Within DFT-r2SCAN, a Zn atom (bonded to 4 O; 3.94 Å from the defect) at interstitial H (charge -1; as H on metal; nearest metals Zn at 1.6 Å, Zn at 1.7 Å, Zn at 2.7 Å, Zn at 2.8 Å and In at 2.8 Å) in amorphous indium-zinc oxide (1:5 In:Zn) (remark: not checked against measurements; a learned potential made the glass; usually not the lowest form at this charge; without the cell's charged background, about 0.2 eV higher per unit of positive charge; with the core hole its sign may differ) is found to have an initial-state Zn 1s binding energy relative to the average for zinc in the defect-free film of 0.54 eV and an initial-state ΔBE(Zn 1s) vs. the same atom without the defect of -0.06 eV.
Within DFT-r2SCAN, a Zn atom (bonded to 4 O; 2.57 Å from the defect) at interstitial H (charge +1; as a hydroxyl; nearest metals Zn at 2.5 Å, In at 2.6 Å, Zn at 2.6 Å, In at 2.8 Å and In at 3.0 Å) in amorphous InGaZnO4 with a low mass density of 4.75 g cm⁻³ (remark: not checked against measurements; a learned potential made the glass; without the cell's charged background, about 0.2 eV higher per unit of positive charge; with the core hole its sign may differ) is found to have an initial-state Zn 1s binding energy relative to the average for zinc in the defect-free film of 0.53 eV and an initial-state ΔBE(Zn 1s) vs. the same atom without the defect of 0.36 eV.
Within DFT-r2SCAN, a Zn atom (with a share of the trapped electrons; neighbours O at 1.94, 1.96 and 2.16 Å; nearest metal Zn at 2.53 Å; 2.77 Å from the defect) at interstitial H (charge -1; as a hydroxyl; nearest metals Ga at 2.5 Å, Zn at 2.8 Å, In at 2.9 Å, Ga at 3.0 Å and Zn at 3.3 Å) in amorphous In-Ga-Zn-O (In:Ga:Zn = 1:1:2) (remark: not checked against measurements; a learned potential made the glass; metals trap two of the electrons, and in HSE06 such forms are almost never as stable as charge +1; includes a lasting rearrangement of the glass; without the cell's charged background, about 0.2 eV higher per unit of positive charge; with the core hole its sign may differ) is found to have an initial-state Zn 1s binding energy relative to the average for zinc in the defect-free film of 1.08 eV and an initial-state ΔBE(Zn 1s) vs. the same atom without the defect of 1.38 eV.
A Zn atom (bonded to 4 O; 3.63 Å from the defect) at an O vacancy holding two H (charge +2; as one H on metal and a hydroxyl; the missing O was bonded to 1 In and 3 Zn; nearest metals Zn at 2.0 Å, Zn at 2.3 Å, Zn at 2.4 Å, In at 2.4 Å and Zn at 3.2 Å) in amorphous indium-zinc oxide (1:3 In:Zn) was studied in DFT-r2SCAN (remark: not checked against measurements; a learned potential made the glass; without the cell's charged background, about 0.2 eV higher per unit of positive charge; with the core hole its sign may differ), where its initial-state Zn 1s binding energy relative to the average for zinc in the defect-free film equals -0.13 eV and its initial-state ΔBE(Zn 1s) vs. the same atom without the defect equals 0.01 eV.
Within DFT-r2SCAN, a Zn atom (bonded to 4 O; to 5 O without the defect; 2.45 Å from the defect) at an O vacancy holding one H (charge -1; as H on metal; the missing O was bonded to 1 In and 3 Zn; nearest metals Ga at 1.5 Å, In at 1.8 Å, Zn at 2.5 Å, Zn at 2.6 Å and Zn at 3.3 Å) in amorphous In-Ga-Zn-O (In:Ga:Zn = 1:1:4) (remark: not checked against measurements; a learned potential made the glass; metals trap two of the electrons, and in HSE06 such forms are almost never as stable as charge +1; without the cell's charged background, about 0.2 eV higher per unit of positive charge; with the core hole its sign may differ) is found to have an initial-state Zn 1s binding energy relative to the average for zinc in the defect-free film of 0.07 eV and an initial-state ΔBE(Zn 1s) vs. the same atom without the defect of 0.36 eV.
Within DFT-r2SCAN, a Zn atom (bonded to 4 O; 2.96 Å from the defect) at an O vacancy (charge +2; the missing O was bonded to 1 In, 1 Ga and 2 Zn; nearest metals Zn at 2.0 Å, Ga at 2.1 Å, In at 2.3 Å, Zn at 2.8 Å and Zn at 3.0 Å) in amorphous In-Ga-Zn-O (In:Ga:Zn = 5:1:6) (remark: not checked against measurements; a learned potential made the glass; without the cell's charged background, about 0.2 eV higher per unit of positive charge; with the core hole its sign may differ) is found to have an initial-state Zn 1s binding energy relative to the average for zinc in the defect-free film of 0.17 eV and an initial-state ΔBE(Zn 1s) vs. the same atom without the defect of 0.31 eV.
Within DFT-r2SCAN, a Zn atom (bonded to 4 O; 3.90 Å from the defect) at interstitial H (charge -1; as H on metal; nearest metals In at 1.9 Å, Zn at 2.0 Å, In at 2.0 Å, Ga at 3.2 Å and In at 3.5 Å) in amorphous In-Ga-Zn oxide (In:Ga:Zn = 4:1:1) (remark: not checked against measurements; a learned potential made the glass; usually not the lowest form at this charge; without the cell's charged background, about 0.2 eV higher per unit of positive charge; with the core hole its sign may differ) is found to have an initial-state Zn 1s binding energy relative to the average for zinc in the defect-free film of 0.14 eV and an initial-state ΔBE(Zn 1s) vs. the same atom without the defect of -0.04 eV.
Within DFT-r2SCAN, a Zn atom (neighbours O at 1.87, 1.94, 2.00 and 2.07 Å; nearest metal Zn at 3.02 Å; 2.45 Å from the defect) at interstitial H (charge +1; as a hydroxyl; nearest metals Zn at 2.3 Å, Zn at 2.4 Å, Zn at 2.5 Å, Zn at 2.7 Å and Zn at 3.0 Å) in amorphous gallium-zinc oxide (1:5 Ga:Zn) (remark: not checked against measurements; a learned potential made the glass; without the cell's charged background, about 0.2 eV higher per unit of positive charge; with the core hole its sign may differ) is found to have an initial-state Zn 1s binding energy relative to the average for zinc in the defect-free film of -0.14 eV and an initial-state ΔBE(Zn 1s) vs. the same atom without the defect of 0.39 eV.